Calculated properties

According to HSE06 on r2SCAN+rVV10 geometries, Sc,V-codoped polar orthorhombic ZrO<sub>2</sub> (Pca2₁) with 3.12% Sc and 3.12% V on the cation sites (mechanically free, single SQS configuration Zr<sub>30</sub>ScVO<sub>64</sub>, uniform polarization flip, spacer layers turn polar and polar layers turn into spacers) (remark: not checked against measurements) has a ferroelectric switching barrier of 27.6 meV per formula unit.
At the r²SCAN level, Ca-Ge co-doped wurtzite AlN with 16.7% Ca and 16.7% Ge on the cation sites (zero stress, one Al<sub>32</sub>Ca<sub>8</sub>Ge<sub>8</sub>N<sub>48</sub> SQS supercell, best unconstrained minimum-energy path found for switching 48 f.u.) (remark: not checked against measurements) shows a ferroelectric switching barrier of 57.3 meV per formula unit.
At the r²SCAN level, polar orthorhombic (Pca21) HfO2 with La on 6.25% of the cation sites and compensating vacancies on 1.56% of the O sites ((111) film at -2% biaxial strain, one quasi-random Hf30La2O63 cell, uniform polarization reversal through the tetragonal structure) (remark: not checked against measurements) shows a ferroelectric switching barrier of 69.8 meV per formula unit, an energy of the switched state relative to the initial state, with the dopant sites unchanged of 54.9 meV per formula unit and a spontaneous polarization P<sub>s</sub> (half the switched charge along c) of 46.9 μC/cm².
According to PBEsol, polar orthorhombic ZrO<sub>2</sub> (space group Pca2_1) with 6.25% of the cations replaced by Sc and 3.12% of the anions replaced by Cl (mechanically free, single SQS configuration Zr<sub>30</sub>Sc<sub>2</sub>O<sub>62</sub>Cl<sub>2</sub>, uniform polarization flip, spacer layers turn polar and polar layers turn into spacers) (remark: not checked against measurements) has a ferroelectric switching barrier of 60.1 meV per formula unit, an energy of the switched state relative to the initial state, with the dopant sites unchanged of 56.0 meV per formula unit and a spontaneous polarization P<sub>s</sub> (half the switched charge along c) of 45.2 μC/cm².
According to r2SCAN+rVV10, wz-ZnO with a cation-site Ca concentration of 16.7% (zero stress, one Zn<sub>40</sub>Ca<sub>8</sub>O<sub>48</sub> SQS supercell, best unconstrained minimum-energy path found for switching 48 f.u.) (remark: not checked against measurements) has a ferroelectric switching barrier of 47.5 meV per formula unit.
At the HSE06 on r2SCAN+rVV10 geometries level, Ge,Ti-codoped polar orthorhombic ZrO<sub>2</sub> (Pca2₁) with 6.25% Ge and 6.25% Ti on the cation sites (zero stress, single Zr<sub>28</sub>Ge<sub>2</sub>Ti<sub>2</sub>O<sub>64</sub> SQS, homogeneous polarization switching via Pbcm, O ions crossing the cation planes) (remark: not checked against measurements; the polar phase is strongly distorted) shows a ferroelectric switching barrier of 176.5 meV per formula unit.
According to r²SCAN, polar orthorhombic (Pca21) Hf0.25Zr0.75O2 with Ti on 3.12% of the cation sites (stress-free, one quasi-random Zr24Hf7TiO64 cell, lowest unconstrained path found for polarization reversal in 32 formula units) (remark: not checked against measurements; its saddle is one of uniform reversal) has a ferroelectric switching barrier of 42.2 meV per formula unit.
At the HSE06 on r2SCAN+rVV10 geometries level, ZrO<sub>2</sub>:Sn (Pca2₁, Sn on 6.25% of cation sites) ((001) epitaxial film, -2% biaxial strain, alloy modeled by one Zr<sub>30</sub>Sn<sub>2</sub>O<sub>64</sub> SQS, polarization reversal of 32 formula units along the lowest path found without constraints) (remark: not checked against measurements; the path passes a structure below both polar states) shows a ferroelectric switching barrier of 31.2 meV per formula unit.
According to HSE06 on r2SCAN+rVV10 geometries, polar orthorhombic ZrO<sub>2</sub> (space group Pca2_1) with 6.25% of the cations replaced by Al and 3.12% of the anions replaced by H (zero stress, one Zr<sub>30</sub>Al<sub>2</sub>O<sub>62</sub>H<sub>2</sub> SQS supercell, best unconstrained minimum-energy path found for switching 32 f.u.) (remark: not checked against measurements) has a ferroelectric switching barrier of 31.2 meV per formula unit.
At the r2SCAN+rVV10 level, polar orthorhombic (Pca21) Hf0.75Zr0.25O2 with Ti on 3.12% of the cation sites (stress-free, one quasi-random Hf23Zr8TiO64 cell, uniform polarization reversal with oxygen crossing the cation planes, through Pbcm) (remark: not checked against measurements) shows a ferroelectric switching barrier of 149.9 meV per formula unit, an energy of the switched state relative to the initial state, with the dopant sites unchanged of -0.4 meV per formula unit and a spontaneous polarization P<sub>s</sub> (half the switched charge along c) of 68.1 μC/cm².
At the HSE06 on r2SCAN+rVV10 geometries level, Zn,W-codoped polar orthorhombic Hf<sub>0.5</sub>Zr<sub>0.5</sub>O<sub>2</sub> (Pca2₁) with 6.25% Zn and 6.25% W on the cation sites (stress-free, single Hf<sub>14</sub>Zr<sub>14</sub>Zn<sub>2</sub>W<sub>2</sub>O<sub>64</sub> special quasirandom structure, collective polarization reversal through the nonpolar tetragonal intermediate) (remark: not checked against measurements) shows a ferroelectric switching barrier of 31.6 meV per formula unit.
At the HSE06 on r2SCAN+rVV10 geometries level, polar orthorhombic (Pca21) HfO2 with Mg on 6.25% of the cation sites and W on 6.25% of the cation sites (stress-free, one quasi-random Hf28Mg2W2O64 cell, uniform polarization reversal with oxygen crossing the cation planes, through Pbcm) (remark: not checked against measurements) shows a ferroelectric switching barrier of 177.4 meV per formula unit.
At the LDA level, Ga-substituted polar orthorhombic Hf<sub>0.5</sub>Zr<sub>0.5</sub>O<sub>2</sub> with Ga on 12.5% of cation sites and 3.12% of the O sites vacant to compensate it (ε = +2% (biaxial), (001) film, Hf<sub>14</sub>Zr<sub>14</sub>Ga<sub>4</sub>O<sub>62</sub> SQS supercell, uniform P reversal, oxygen moving across the cation planes via a Pbcm structure) (remark: not checked against measurements; the polar phase is strongly distorted; includes an atom's hop to another site) shows a ferroelectric switching barrier of 154.1 meV per formula unit, an energy of the switched state relative to the initial state, with the dopant sites unchanged of 17.0 meV per formula unit and a spontaneous polarization P<sub>s</sub> (half the switched charge along c) of 76.7 μC/cm².
At the LDA level, polar orthorhombic (Pca21) ZrO2 with La on 6.25% of the cation sites and F on 3.12% of the anion sites (stress-free, one quasi-random Zr30La2O62F2 cell, uniform polarization reversal through the tetragonal structure) (remark: not checked against measurements) shows a ferroelectric switching barrier of 32.7 meV per formula unit, an energy of the switched state relative to the initial state, with the dopant sites unchanged of 11.6 meV per formula unit and a spontaneous polarization P<sub>s</sub> (half the switched charge along c) of 49.9 μC/cm².
According to HSE06 on r2SCAN+rVV10 geometries, Y-substituted polar orthorhombic HfO<sub>2</sub> with Y on 12.5% of cation sites and 3.12% of the O sites vacant to compensate it (ε = -2% (biaxial), (111) film, Hf<sub>28</sub>Y<sub>4</sub>O<sub>62</sub> SQS supercell, uniform P reversal, oxygen moving across the cation planes via a Pbcm structure) (remark: not checked against measurements) has a ferroelectric switching barrier of 199.9 meV per formula unit.
At the HSE06 on r2SCAN+rVV10 geometries level, polar orthorhombic (Pca21) HfO2 with Sn on 6.25% of the cation sites ((001) film at -2% biaxial strain, one quasi-random Hf30Sn2O64 cell, lowest unconstrained path found for polarization reversal in 32 formula units) (remark: not checked against measurements; the path passes a structure below both polar states) shows a ferroelectric switching barrier of 35.6 meV per formula unit.
At the r2SCAN+rVV10 level, wurtzite AlN with Mg on 8.33% of the cation sites and Ti on 8.33% of the cation sites ((0001) film at +2% biaxial strain, one quasi-random Al40Mg4Ti4N48 cell, lowest unconstrained path found for polarization reversal in 48 formula units) (remark: not checked against measurements) shows a ferroelectric switching barrier of 71.9 meV per formula unit.
At the r2SCAN+rVV10 level, wz-ZnO with a cation-site Mn concentration of 25% (zero stress, single Zn<sub>36</sub>Mn<sub>12</sub>O<sub>48</sub> SQS, homogeneous polarization switching via the nonpolar h-BN-like phase) (remark: not checked against measurements; an electronic state is unsure; a structure has almost no gap, so the k-mesh may be too coarse) shows a ferroelectric switching barrier of 80.7 meV per formula unit and an energy of the switched state relative to the initial state, with the dopant sites unchanged of 0.1 meV per formula unit.